Crystal	System	Functional	Remark	P 2p3/2 BE (vs. E$_{vac}$ of the adsorbate-free surface, one-point calibration to experiment) [eV]
clean m-HfO$_2$($\bar{1}$11)	P atom (bonded to 3 H, and to Hf of the surface) of intact adsorbed PH3, surface coverage 0.76 nm⁻²	r²SCAN ΔSCF on r²SCAN+rVV10 geometries	its lab check passed, but had no case like this	136.66